compound & symmetry & system & theory & remark & result & experiment \\
\hline
tetragonal Bi$_{4}$Pb$_{3}$Pd$_{3}$ & I4/m, No. 87 & - & r2SCAN+rVV10 & - & incompressibility 72 GPa & - \\
antiperovskite La3InN & Pm-3m & (110) surface & PBEsol & - & surface energy 1.07 J/m² & - \\
NiCo3Te8 & P2/m & - & r2SCAN & - & mean atomic volume 22.6 Å³ per atom & - \\
Hf12Ta2CdGa4C8Bi4 & P2/m & - & r2SCAN+rVV10 & with spin-orbit coupling & energy above the lowest-energy combination of other phases 52 meV atom⁻¹ & - \\
cubic ordered InAs$_{0.875}$P$_{0.125}$ & F$\bar{4}$3m, No. 216 & point defect $\mathrm{H_{i}}$ & a hydrogen-like model (on r2SCAN+rVV10's band mass) & a hydrogen-like estimate & energy separation between the deepest defect level and the nearest band edge 0.00 eV; position of the defect's donor level below E$_{CBM}$ 0.00 eV & - \\
orthorhombic Pa$_{4}$Tl$_{11}$LiF$_{32}$ & Imm2, No. 44 & - & PBE0 & - & formation enthalpy -3.02 eV atom⁻¹ & - \\
ThHf2S6 & P-31m & - & r2SCAN+D4 & - & incompressibility 32 GPa & - \\
triclinic W$_{2}$ZnLa$_{5}$SrO$_{13}$Cl$_{5}$ & P$\bar{1}$, No. 2 & (100)-oriented surface & r2SCAN+rVV10 & - & ionization energy 6.56 eV & - \\
monoclinic silicon disulfide & C2/c, No. 15 & - & r2SCAN & - & crystal density 1.81 g/cm³; energy above the lowest-energy combination of other phases 35 meV atom⁻¹; cohesive energy per atom 4.25 eV atom⁻¹ & SiS2 (Ibam): cohesive energy 4.21 eV per atom (heats of formation); SiS2 (orthorhombic, Ibam): density 2.04 g/cm³ \\
tetragonal InSc$_{5}$N$_{5}$ & P4/mmm, No. 123 & - & r2SCAN & - & incompressibility 128 GPa & - \\
orthorhombic tin(IV) selenide & Pca2$_{1}$, No. 29 & - & r2SCAN+rVV10 & - & shear elastic modulus 12 GPa; modulus of elasticity in tension 29 GPa & - \\
La2ZnO4 & I4/mmm & - & HSE06 & - & computed minimum direct energy gap 2.96 eV; crystal density 6.62 g/cm³ & - \\
monoclinic Zr$_{5}$Bi$_{2}$O$_{13}$ & P2$_{1}$/c, No. 14 & - & r2SCAN & - & incompressibility 114 GPa & - \\
orthorhombic silver metagermanate & Pbcm, No. 57 & - & r2SCAN & - & magnetic moment 0.00 Bohr magnetons per atom & - \\
cubic RuCoSc$_{2}$ & Fm$\bar{3}$m, No. 225 & - & r2SCAN & - & incompressibility 115 GPa & - \\
monoclinic Ga$_{4}$CaO$_{7}$ & P2$_{1}$/m, No. 11 & - & r2SCAN & - & crystal density 4.91 g/cm³; cohesive energy per atom 5.03 eV atom⁻¹ & - \\